r²SCAN+rVV10 gives the band of the Si-N stretch of NH bonded to Al and Si (mixed with the skeletal bend at Si bonded to three C and N; bend of NH bonded to three Al; one mode per cell) at the reacting site after the step N-H* + SiMe3(NMe2) → N-SiMe3* + HNMe2 on AlN(10-10) with NH2 and H coadsorbed one per site on all first-layer Al and N atoms respectively (computational cell 0.9 nm² in area) (remark: not checked against measurements; the product may have lower forms) an infrared intensity I_⊥ (per cell, field perpendicular to the surface plane) of 89 km/mol.
scalar-relativistic r²SCAN gives an isolated Se⁰–Pt⁰ atom pair (lowest state found, V(r)/(Z_1Z_2e²/4πε_0r)) (remark: not checked against measurements; lacks spin-orbit coupling, which matters here) a screening function at r = 1.8 Å of -5.27e-05 and a screening function at r = 2 Å of -0.000201.
r²SCAN on r²SCAN+rVV10 geometries gives a C atom (bonded to H and 2 C; one of 3 alike) of intact adsorbed pyridine on bare Cu(111) surface (at a coverage of 1.14/nm²) a Bader charge on C in the ground state of 0.09 e and an initial-state C 1s CLS range over like atoms (max − min) of 0.29 eV.
ωB97M-V//ωB97X-D3(BJ) predicts that gaseous ZnEt(NEt2) (name: (diethylamido)(ethyl)zinc) has a cation relaxation energy (E_relaxed − E_neutral geometry) of -0.19 eV.
GGA-PBEsol gives the band of the Si-Si stretch of Si bonded to two Cl and two Si (mixed with the motion of the slab's own bonds; the lower in wavenumber of 2 such; one mode per cell) at the reacting site after the step SiCl2(g) → SiCl2* (at the two atoms of one dimer (bare Si and bare Si)) on adsorbate-free Si(001)-(2x1) (computational cell 2.4 nm² in area) (remark: the product may have lower forms; less sure, as it couples to atoms that were held) a harmonic frequency of 424 cm-1.
optB88-vdW//rev-vdW-DF2 predicts that the reaction ring-C6* → chain-C6* on Al-terminated γ-TiAl(110) (chain-C6: a chain of bare carbon atoms, ring-C6: a ring of bare carbon atoms) (remark: not checked against measurements; the surface itself rearranges) has an energy of reaction with all species adsorbed separately of -1.85 eV.
r²SCAN gives an In atom (with a share of the trapped electrons; neighbours O at 2.11, 2.17, 2.17, 2.37 and 2.41 Å; nearest metal In at 2.70 Å; 3.04 Å from the defect) at interstitial H (charge -1; as a hydroxyl; nearest metals In at 2.6 Å, In at 2.7 Å, Ga at 2.8 Å, In at 2.8 Å and In at 3.0 Å) in amorphous InGaO_x (In/Ga = 1/1) (remark: not checked against measurements; a learned potential made the glass; the structure isn't a minimum in HSE06; metals trap two of the electrons, and in HSE06 such forms are almost never as stable as charge +1; includes a lasting rearrangement of the glass; without the cell's charged background, about 0.2 eV higher per unit of positive charge; with the core hole its sign may differ) an initial-state In 1s core-level shift (CLS) from the mean In binding energy in the defect-free film of -0.23 eV and an In 1s binding energy shift in the initial-state approximation, relative to the same atom without the defect of 0.25 eV.
r²SCAN+rVV10 on rescaled rev-vdW-DF2 geometries gives one Ru atom filling a monovacancy 2.3 Å beneath the Pd(111) surface (remark: the same calculation in rev-vdW-DF2 missed its lab check on pure metals; magnetic, but relaxed without spin) an E_sub (Ru replacing Pd, solid Ru and Pd as references) of 0.50 eV and a segregation energy relative to the equivalent site 4.5 Å below the surface (negative if this site is favored) of -0.06 eV.
rev-vdW-DF2 predicts that O3* dissociation to O2* + O* on Cl/Rh(111) with 6.0 Cl atoms/nm² (slab area 1.01 × 10⁻¹⁴ cm² per cell) (remark: this method missed its lab check on clean surfaces' barriers; the saddle has no imaginary mode on a rigid slab; the saddle is mainly another motion than the bond's breaking) has an activation barrier for the back reaction starting from separately adsorbed products of 2.17 eV and a transition-state energy referenced to the vapour-phase reactant of -2.06 eV.
rev-vdW-DF2 on r²SCAN+rVV10 geometries predicts that one ruthenium atom on free-standing monolayer 1H-MoS2 with a vacancy of one molybdenum and three of its sulfur neighbours (cut from the upper face) (remark: not checked against measurements; assumes that the spin changes freely; leaving the opening costs more) has an out-of-plane diffusion barrier across the sheet from the top side, from the landing site of 0.83 eV and an E_a for penetration of the sheet from below, from the landing site of 0.00 eV.
r²SCAN+rVV10 predicts that rutile-structured TiO2 with Al-for-Ti and F-for-O substitutions (1 and 1, respectively, per 8-f.u. supercell) (most stable candidate in the search, 0% biaxially strained (110) layer with Cm symmetry, rutile prototype axes with b ≥ a) (remark: not checked against measurements; the cell is polar, so this may be a frozen ferroelectric's response; undoped rutile TiO2 comes out much too soft; includes local shifts around the defects) has an ionic polarization P_ion (nominal charges) of 9.2 μC cm⁻².
transition-state theory on HSE06-D3(BJ)//r²SCAN+rVV10 predicts that the etch step (*Ge)2(*GeH)GeH + H2(g) → (*Ge)(*GeH)GeH2 + *GeH (H2 breaking the Ge-Ge back bond) on H/Ge(100)-(2×1) with H-Ge-Ge-H dimers (simulation box with 1.28 nm² in-plane area) (remark: r2SCAN+rVV10 missed its lab check on barriers) has a log10 of the reaction rate per free site in s⁻¹ from the gas phase at 1 Torr and 25 °C of -38.0, a log10 of the reaction rate per free site in s⁻¹ from the gas phase at 1 Torr and 250 °C of -19.4 and a log10 of the reaction rate per free site in s⁻¹ from the gas phase at 1 Torr and 600 °C of -9.4.